Simulation summary

Na4Fe3AlO8 [P1]; r2SCAN+U; bulk modulus B 79 GPa
Y₂Nb₂O₇ [Fd3̄m]; r2SCAN; bulk modulus B 191 GPa
MnPd₈ [P1̄]; r2SCAN; bulk modulus B 174 GPa
Ca₂Fe₃RhAs₄ [P4₂/mcm]; PBEsol; bulk modulus B 104 GPa
Cd₂AlAsS₂ [R3m]; r2SCAN+rVV10; bulk modulus B 60 GPa
Ba₂OTe [P4/nmm]; r2SCAN+rVV10; bulk modulus B 41 GPa
Sc3Co2Al [Fd-3m]; r2SCAN; bulk modulus B 78 GPa
Ac₂MgAgSbAs₂ [R3m]; r2SCAN+rVV10; bulk modulus B 62 GPa
ZnCo₂O₄ (zinc cobaltite) [Imma], no spin; r2SCAN+U; bulk modulus B 193 GPa
CsCl-type PdCu; r2SCAN; bulk modulus B 174 GPa
ScZrPt₆ [R3̄m]; r2SCAN; bulk modulus B 231 GPa
NiSO₃·5H₂O [P1]; r2SCAN+rVV10; bulk modulus B 43 GPa
MgNiH₃ [Pm3̄m]; r2SCAN; bulk modulus B 119 GPa
La2MnTiO6 [P21/c]; r2SCAN+U; bulk modulus B 159 GPa
FeCoIrPt [P4/mmm]; r2SCAN; bulk modulus B 233 GPa
Fe₃Rh₄In [P4/mmm]; r2SCAN; bulk modulus B 195 GPa
MnFe₆In₄TiO₁₈ [P2₁2₁2]; r2SCAN+U; bulk modulus B 186 GPa
Rh₂Si₃S₃ [R3̄]; r2SCAN; bulk modulus B 133 GPa
Ni₃Sn₄ [C2/m]; r2SCAN; bulk modulus B 113 GPa
LuReN₃ [Pnma]; r2SCAN; bulk modulus B 279 GPa
CoRhGe [Cmcm]; r2SCAN; bulk modulus B 197 GPa
Sc₂CO [R3̄m]; r2SCAN; bulk modulus B 174 GPa
CuReN₂ [P6₃/mmc]; r2SCAN; bulk modulus B 273 GPa
MgVCoPd₅ [P4/mmm]; PBEsol; bulk modulus B 177 GPa
MgVO₂ [I4₁/amd]; r2SCAN+U; bulk modulus B 177 GPa
Be8SiC5 [P-4m2]; r2SCAN; bulk modulus B 210 GPa
Lu5Cu3O12 [Pc]; r2SCAN+U; bulk modulus B 152 GPa
Hf₄CoC₂ [Cmcm]; r2SCAN; bulk modulus B 181 GPa
TiAlB4 [Immm]; r2SCAN; bulk modulus B 225 GPa
SrGa₂Ge₂O₈ [P2₁/c]; r2SCAN; bulk modulus B 71 GPa
NbV₃Pd₈ [Pmmm]; r2SCAN; bulk modulus B 184 GPa
Ca(VO)₂(PO₄)₂ [Fdd2]; r2SCAN+U; bulk modulus B 124 GPa